Computed values

[DFT (r2SCAN)] MgZr2N3 (#164): formation energy per atom = -1.71 eV atom⁻¹
[DFT (r2SCAN)] Gd2AsO2 (P-1): formation energy per atom = -2.89 eV atom⁻¹
[DFT (r2SCAN)] Li2LaY2Ga (#123): formation energy per atom = -0.16 eV atom⁻¹
[vdW-DF-cx] SrPoO3 (Imma): formation energy per atom = -1.92 eV atom⁻¹
[r²SCANh] LaNb3O6 (#182): formation energy per atom = -3.01 eV atom⁻¹
[DFT (r2SCAN)] SrLa2B15H2 (#139): formation energy per atom = -0.59 eV atom⁻¹
[DFT (r2SCAN)] Ca3Ta2O8 (I41/a): formation energy per atom = -3.31 eV atom⁻¹
[r²SCAN+U] Li6CrF8 (I4/mmm): formation energy per atom = -3.00 eV atom⁻¹
[DFT (r2SCAN)] ZnBeTe2 (P3m1): formation energy per atom = -0.49 eV atom⁻¹
[DFT (r2SCAN)] Li2Ca3Mg4C6P5 (#160): formation energy per atom = -0.74 eV atom⁻¹
[DFT (r2SCAN)] CsSb3O8 (P-3m1): formation energy per atom = -1.48 eV atom⁻¹
[DFT (r2SCAN)] LiSi3B6 (Cmce): formation energy per atom = -0.15 eV atom⁻¹
[r²SCAN+U] Cu3VO6 (#36): formation energy per atom = -1.23 eV atom⁻¹
[r²SCANh] MgIn2GeN4 (#7): formation energy per atom = -0.41 eV atom⁻¹
[r²SCAN+rVV10] GeTeO4 (P21/m): formation energy per atom = -1.42 eV atom⁻¹
[DFT (r2SCAN)] Ta5MnFe6Sb6 (#115): formation energy per atom = -0.14 eV atom⁻¹
[DFT (r2SCAN)] Pd5Cu2In2 (#123): formation energy per atom = -0.39 eV atom⁻¹
[DFT (r2SCAN)] Cr2Mn6Cu3Al8Si10 (#139): formation energy per atom = -0.28 eV atom⁻¹
[vdW-DF-cx] ZrTa3S8 (#51): formation energy per atom = -1.19 eV atom⁻¹
[DFT (r2SCAN)] Rh3AgIn4 (P4/mmm): formation energy per atom = -0.36 eV atom⁻¹
[DFT (r2SCAN)] CuCoVO4(OH) (#19): formation energy per atom = -1.59 eV atom⁻¹
[hybrid DFT (HSE06)] ZnGa2ON2 (Cmc21): formation energy per atom = -0.87 eV atom⁻¹
[DFT (r2SCAN)] AlB2 (#141): formation energy per atom = 0.10 eV atom⁻¹; vs lab value: AlB2 (P6/mmm): formation enthalpy -16 kcal/mol, or -0.231 eV/atom (298 K)
[DFT (r2SCAN)] HfTeS (C2/m): formation energy per atom = -1.42 eV atom⁻¹